Formula  Symmetry  System  Theory  Remark  Result
Cl⁻ + TaO dissociation channel of isolated TaOCl⁻  -  -  ωB97M-V//ωB97X-D3(BJ)  not checked against measurements  ΔE_diss(0 K) 2.61 eV
Si0.5Ge0.5(100)-(2×1):Cl (one Cl per dimer atom)  -  etch step (*Si)GeCl3 → *SiCl + GeCl2(g) (GeCl2 leaving; once the site has reacted with 2 HCl), initial-state bond distances at the Ge site: 2.15, 2.16 and 2.16 Å to Cl, 2.45 Å to Si, with two of these bonds (2.16, 2.45 Å) breaking, surface cell of 1.22 nm²  r2SCAN+rVV10  includes the strain of a crowded layer; one random arrangement of the alloy  difference in outward supercell dipole between the transition state and the starting surface (TS minus surface) 0.01 e Å; Hirshfeld (stockholder) charge of the reacting silicon atom in the activated complex 0.07 e; Hirshfeld (stockholder) charge of the reacting germanium atom in the activated complex 0.28 e; Hirshfeld (stockholder) charge of the reacting chlorine atom in the activated complex -0.07 e
the gas-phase reaction SiMeCl3 + NH3 → SiCl3(NH2) + CH4  -  -  PBE0-D3(BJ)  -  size of the imaginary frequency along the reaction coordinate at the transition state 1450 cm^-1; breaking N-H bond length in the transition state 1.266 Å; breaking Si-C bond length in the transition state 2.238 Å; internuclear distance of the partially formed C-H bond in the activated complex 1.414 Å; internuclear distance of the partially formed Si-N bond in the activated complex 1.828 Å
a-InGaZnO4 cooled at a rate of 270 × 10¹² K/s  -  O atom (neighbours Ga at 1.78 Å (which has 4 O), Ga at 1.79 Å (4 O); 3.39 Å from the defect) at interstitial H (charge -1; as H on metal; nearest metals Zn at 1.6 Å, Zn at 1.8 Å, In at 2.7 Å, Zn at 3.2 Å and Zn at 3.6 Å)  HSE06 ΔSCF on r2SCAN geometries  not checked against measurements; a learned potential made the glass; the structure isn't a minimum in HSE06; usually not the lowest form at this charge; without the cell's charged background, about 0.2 eV higher per unit of positive charge  ΔBE(O 1s) relative to the O mean in the defect-free film -0.54 eV
amorphous oxide with a metal composition of In:Ga:Zn = 1:3:6  -  O atom (bonded to 4 Zn; 3.35 Å from the defect) at an O vacancy (charge 0; the missing O was bonded to 1 Ga and 2 Zn; nearest metals Ga at 1.5 Å, Zn at 1.6 Å, Zn at 2.6 Å, Ga at 2.9 Å and Zn at 3.7 Å)  r2SCAN  such values missed their lab check; a learned potential made the glass; includes a lasting rearrangement of the glass  oxygen-17 quadrupolar coupling C_Q -2.86 MHz; η (EFG) 0.41
the gas-phase reaction YCl2(NEtMe) → YCl2 + NEtMe  -  -  PBE0-D3(BJ)  not checked against measurements  bond dissociation energy at 298 K (as an enthalpy) 355.9 kJ mol⁻¹; entropy of reaction, ΔS_rxn (T = 298 K, P = 1 bar) 184 J/(mol K)
stepped Cu(100) surface with a single W adatom at a close-packed step  -  -  transition-state theory on r2SCAN+rVV10  this method missed its lab check on barriers; the adatom is metastable, as it's lower once it enters or rearranges the surface; functionals disagree on its spin; the prefactor is assumed, and may be tenfold off  frequency per pathway of exchange descent at the step edge at 25 °C 1.5e+06 s⁻¹; frequency per pathway of exchange descent at the step edge at 100 °C 2.7e+07 s⁻¹; frequency per pathway of exchange descent at the step edge at 250 °C 6.9e+08 s⁻¹; frequency per pathway of exchange descent at the step edge at 400 °C 4.2e+09 s⁻¹
gas-phase ion-pair formation e⁻ + AlCpCl2 → AlCl2⁻ + Cp⁺ + e⁻  -  -  ωB97M-V//ωB97X-D3(BJ)  not checked against measurements  0 K thermochemical limit for the reaction 9.41 eV
amorphous SiO2 with 4.1 OH per nm²  -  reaction O-H* + RuCp2 → O-Ru(C5H5)* + CpH (RuCp2 = bis(cyclopentadienyl)ruthenium) at a full inhibitor layer of bis(dimethylamino)dimethylsilane (bound by SiMe2(NMe2)2 + H* → SiC4H12N* + C2H7N; 2.1 per nm²), 1.45 nm² cell, gas at 10 Pa  transition-state theory on optB88-vdW//r2SCAN+rVV10  not checked against measurements; an unconfirmed saddle; one patch of a glass that a learned potential made; the slab has a lower form; with estimated vibrations  Arrhenius parameter Ea for the rate constant from the adsorbed state at 250 °C 2.26 eV; log10 of the first-order rate constant for reaction of the adsorbed species, in s⁻¹, at 250 °C -10.2; log10(k_rev/s⁻¹) at 250 °C 7.3; decadic logarithm of the reaction probability per incident molecule at 250 °C -18.5
CoF2* dissociation to CoF* + F* at the (0001) surface of cobalt  -  -  r2SCAN+rVV10//rev-vdW-DF2  the same calculation in rev-vdW-DF2 missed its lab check  forward activation barrier from the adsorbed reactant 0.23 eV
O2/hydroxylated m-HfO2(-111), OH density 2.3 nm⁻² terminal and 2.3 nm⁻² bridging  -  not dissociated, surface concentration 0.76E14 cm-2  r2SCAN+rVV10  not checked against measurements  binding energy to the surface (negative if bound) -0.30 eV
a Si dangling bond (backed by two Si and one Ge) near the interface of SiO2 on Si0.5Ge0.5(001) strained to Si  -  0.8 Å into the Si0.5Ge0.5 from interface 2, total charge 0, reaction: Si• + HF → Si-F + H  LC-ωPBE  one path at one site in one model; the bonds that change differ from those named; the released atom ends up bonded, not free; not checked against measurements  initial-state energy, EIS, with the lone neutral dangling bond and HF in the gas phase as the energy zero 0.05 eV; saddle-point energy relative to the neutral dangling bond and HF at infinite separation 1.41 eV; energy change from the isolated neutral dangling bond and gaseous HF to the final state -0.55 eV; ΔE of reaction, isolated reactants to isolated products 0.26 eV
amorphous oxide with a metal composition of In:Ga:Zn = 10:1:1  -  O atom (bonded to 4 In; 3.00 Å from the defect) at an O vacancy holding one H (charge +1; as H on metal; the missing O was bonded to 3 In; nearest metals In at 2.1 Å, In at 2.2 Å, In at 2.3 Å, In at 3.5 Å and In at 3.8 Å)  r2SCAN  such values missed their lab check; a learned potential made the glass  oxygen-17 quadrupolar coupling C_Q 1.86 MHz; η (EFG) 0.82
Pt  Fm-3m  A step (close-packed, with a square microfacet) on the (111) surface, unreconstructed, one layer high, from the vicinal (557) surface with terraces 13.6 Å wide  LDA on rescaled PBEsol geometries  rough, as it depends on the slab's thickness; such dipoles came out smaller than the few measured ones  step dipole moment per repeat unit (positive when it reduces the work function) 0.071 D
random zinc-blende ZnSe0.5S0.5 alloy  -  -  r2SCAN  -  mean Bader charge per Zn atom 0.90 e; mean Bader charge per Se atom -0.84 e; mean Bader charge per S atom -0.97 e
gaseous GeH(OMe)3⁻  -  doublet, anion of: trimethoxygermane  ωB97X-D3(BJ)  the ion is at best metastable  max. bond angle O-Ge-O 168 °